{"formula": "Mn2CdSSe2", "sg": "Imm2, No. 44", "xc": "MACE-MPA-0 (machine-learned potential)", "remark": "not the ground state; without LO-TO splitting", "highest zone-center phonon frequency [cm⁻¹]": 270}
{"formula": "InGaPAs", "sg": "Pmm2, No. 25", "xc": "HSE06", "volume [Å³ per atom]": 24.1}